Calculated properties

VOCl (Pmmn), Cl-site Se (Se_Cl), 25% Se doping, +1.5% biaxial strain in the (001) plane | r2SCAN+D3(BJ) | total spin moment m_s of the cell: 7 μ_B
Li₆SbAs (R3̄m), neutral As vacancy (V_As), supercell size: 32 atoms | PBE (remark: doubtful) | total spin moment m_s of the cell: 0.911 μ_B
K4Ta2Sb2O11N (P4mm), middle pair | r2SCAN | total spin moment m_s of the cell: 2 μ_B | largest atomic spin magnetic moment: 1.277 μ_B
KPd₂O₃ (R3̄m), neutral Pd vacancy (V_Pd) (6-fold site), supercell size: 24 atoms | PBEsol (remark: doubtful: the moment doesn't fit the electron count, so bands are partly filled on this k-mesh) | total spin moment m_s of the cell: 1.584 μ_B | largest atomic spin magnetic moment: 0.173 μ_B
KAuF₄ (I4/mcm), F-site Se (Se_F), substituted fraction x = 1/16 | revPBE | total spin moment m_s of the cell: 1 μ_B | largest atomic spin magnetic moment: 0.775 μ_B
Sc₂InN₃ (I4/mmm), neutral N vacancy (V_N) (next to 1 In and 5 Sc), supercell size: 30 atoms | LDA (remark: doubtful) | total spin moment m_s of the cell: 0.000 μ_B | largest atomic spin magnetic moment: 0.000 μ_B
Al₄Se₃S (P3m1), Al-site Cd (Cd_Al) (site 3 of 4), substituted fraction x = 1/16 | optB88-vdW (remark: doubtful: the moment doesn't fit the electron count, so bands are partly filled on this k-mesh) | total spin moment m_s of the cell: 0.845 μ_B | largest atomic spin magnetic moment: 0.055 μ_B
half-Heusler ZrCoBi, neutral Bi-on-Zr antisite defect (Bi_Zr), supercell size: 48 atoms | PBE (remark: doubtful) | total spin moment m_s of the cell: 0.966 μ_B